Calculated properties

[DD-RSH-CAM with spin-orbit coupling] zinc blende ZnO: calculated minimum direct energy gap less the fundamental gap with the dielectric-dependent range-separated hybrid DD-RSH-CAM = 0.00 eV
[DFT-r2SCAN] TaNb2C2 (R-3m), (01-18)-oriented surface: work function φ = 3.57 eV
[PBE0] Ba4CaCrSi8B4O28 (Fmm2): E_f = -2.95 eV atom⁻¹
[DFT-r2SCAN] CaLu2ZrN4 (Cmmm): calculated density = 8.40 g/cm3, signed distance to the hull of all other phases (positive above) = 5 meV/atom, cohesive energy = 6.36 eV atom⁻¹
[r²SCAN+U] BiCoO(AsO4) (P-1): bulk modulus = 69 GPa
[r²SCAN+U] MgCoAs2O7 (P1), (1-11)-oriented surface, on: cation: NH3 adsorption energy (ΔE_ads) at a cationic metal or metalloid center = -1.62 eV
[DFT-r2SCAN] Nb2Sn (I4/mmm): E_f = -0.19 eV atom⁻¹
[DFT-r2SCAN] alpha-Y2TiO5, neutral O-site vacancy: net moment change per monovacancy (ΔM_vac) = 0.00 μB
[DFT-HSE06] Sr2YSbO6 (P21/c): N_v*K* (electrons, HSE06) = 1, HSE06 electron effective mass along the lightest direction = 0.41 m_0, HSE06 conduction-band effective mass in the heavy-mass direction = 0.43 m_0, minimum vertical separation between the two lowest conduction bands near the CBM (HSE06) = 0.20 eV, assured electron complexity factor (HSE06) = 1, assured HSE06 electron DOS effective mass = 0.41 m_0
[DFT-r2SCAN] V3MnIr4 (Cmmm): E_form of the lowest-energy stoichiometric antisite pair = 0.10 eV
[DFT-r2SCAN] Nb2RhGa3 (P63/mmc): cell volume per atom = 15.2 Å³ per atom
[DFT-HSE06] Ba5Al6O14 (Cmc21): magnetization M = 0.00 μB per atom
[DFT-HSE06] Ag2HgSiTeSe3 (Cm): valence-band N_v*K* at the HSE06 level = 3.1, m_h* in the lightest direction (HSE06) = 0.31 m_0, maximum effective mass of holes over all directions with the HSE06 hybrid functional = 2.72 m_0, smallest HSE06-calculated vertical energy distance from the hole band to the next band near the VB edge = 0.26 eV, assured HSE06 complexity factor for holes = 1.3, assured valence-band density of states effective mass at the HSE06 level = 0.64 m_0
[DFT-r2SCAN] As2Te2S (R-3m): calculated density = 5.44 g/cm3, signed distance to the hull of all other phases (positive above) = 53 meV/atom, cohesive energy = 2.66 eV atom⁻¹
[DFT-HSE06] Nd3AlSe6 (Cmc21) (remark: 4f levels left out): calculated smallest direct gap = 2.55 eV
[derived from HSE06, and from the study of doping limits (r²SCAN, against HSE06's band edges)] CaAsP2 (P-1): energy difference between the n-type and p-type doping limits = 1.89 eV